Calculated properties

When the (001) surface of cubic Al12Cr (space group Im-3) (7.5 Å slab) is calculated with rMS-RPBEl (remark: doubtful: it includes the strain energy of another functional's geometry), the surface energy per unit area is 1.14 J m⁻². We ran HSE06 on the (110) surface of InSnI3 (space group C2/m) (4.3 Å film) and found that its surface energy per unit area is 0.06 J m⁻². We ran HISS on the (101) surface of tetragonal Co2MoTi3 (space group P4/mmm) (8.6 Å slab) (remark: doubtful: it includes the strain energy of another functional's geometry) and found that its surface energy per unit area is 2.78 J m⁻². When the (101) surface of tetragonal Ta2La2O5Se2 (space group I4/mmm) (4.0 Å slab) is calculated with HSE06 (remark: doubtful: it includes the strain energy of another functional's geometry), the surface energy per unit area is 0.75 J m⁻². When the (11-20) surface of Y2TeS (space group R3m) (5.9 Å film) is calculated with MACE-MPA-0 (machine-learned potential), the surface energy per unit area is 0.79 J m⁻². We ran PBEsol on the (11-20) surface of rhombohedral Ga2Zn2SrBa2 (space group R-3m) (11.2 Å slab) and found that its surface energy per unit area is 0.66 J m⁻². When the (100) surface of orthorhombic Pb5S2Se3 (space group Immm) (8.5 Å slab) is calculated with PBEsol, the surface energy per unit area is 0.32 J m⁻². When the (11-20) surface of trigonal Zn3MgTe4 (space group P3m1) (10.8 Å slab) is calculated with sX-LDA (remark: doubtful: it includes the strain energy of another functional's geometry), the surface energy per unit area is 0.35 J m⁻². When the (101) surface of tetragonal Rh2IrTa3 (space group P4/mmm) (8.3 Å slab) is calculated with PET-MAD-S 1.6 (machine-learned potential), the surface energy per unit area is 2.88 J m⁻². We ran PBEsol+D3(BJ) on the (010) surface of HgSnS (space group P21/m) (11.9 Å film) (remark: doubtful: it includes the strain energy of another functional's geometry) and found that its surface energy per unit area is 0.65 J m⁻². We ran LDA on the (101) surface of Cr3B2 (space group P4/mbm) (8.9 Å film) (remark: doubtful: it includes the strain energy of another functional's geometry) and found that its surface energy per unit area is 4.25 J m⁻². We ran PBEsol on the (100) surface of Rb2MgCl2Br2 (space group I4/mmm) (10.0 Å film) and found that its surface energy per unit area is 0.21 J m⁻². We ran r2SCAN on the (100) surface of Ba2In (space group Pnma) (11.7 Å film) and found that its surface energy per unit area is 0.40 J m⁻². When the (100) surface of tetragonal GaIn2As2Sb (space group I-4m2) (10.7 Å slab) is calculated with r2SCAN, the surface energy per unit area is 0.51 J m⁻². We ran PBEsol on the (100) surface of tetragonal Pt3Co4 (space group I4/mmm) (4.0 Å slab) and found that its surface energy per unit area is 2.47 J m⁻². When the (101) surface of V4CrIr5 (space group P4/mmm) (10.7 Å film) is calculated with PBEsol, the surface energy per unit area is 3.13 J m⁻².